DFT results

MoAl5 [P-1], Zn incorporated on the Al sublattice (ZnAl) (next to 9 Al and 3 Mo), 1 in 30 / PET-OMat-S (machine-learned potential) / substitution energy: 0.4 eV